triclinic SnPb5S3Se3 (P1, No. 1), substitutional bromine on the sulfur site (BrS) (next to 5 Pb and 1 Sn), substitution level 1/6 / DFT-PBE (remark: doubtful: it includes the strain energy of another functional's geometry) / substitution energy: 0.07 eV
trigonal VSe2 (P-3m1, No. 164), free-standing 2D crystal, 2-layer-thick film / vdW-DF-cx (remark: not the ground state) / magnetization M: 0.05 Bohr magnetons per atom
orthorhombic ordered Sb2Se2.5S0.5 (Pmn2_1, No. 31), free-standing 2D crystal, 2-layer-thick film / MACE-MPA-0+D3(BJ) (machine-learned potential) / cleaving energy: 0.47 J m-2
KFeSe2 (C2/c), (001) surface, 7.8 Å film / DFT-PBE (remark: not the ground state) / average distance from each atom to its closest neighbor: 2.539 Å / z_max − z_min of the slab's atomic positions: 6.816 Å / closest atom–atom distance: 2.198 Å
PtBi2 (I4/mmm), (100) surface, 5.1 Å film / DFT-PBE / γ_surf: 0.64 J m-2
CdZnS2, (11-20) film, about 8 Å thick (on the ordered crystal's own axes), with Se for the outermost S / HSE06@PBE / calculated minimum vertical band gap: 3.127 eV
hexagonal CdPbSSe(10-10) surface (P6_3mc, No. 186), t_film = 3.6 Å / DFT-PBE / γ_surf: 0.22 J m-2
CrB-type YbSi (Cmcm), neutral Yb vacancy, 32-atom cell / DFT (r2SCAN) / average displacement of first-nearest-neighbor atoms away from the defect site: 0.025 Å / maximum atomic displacement in the host lattice: 0.096 Å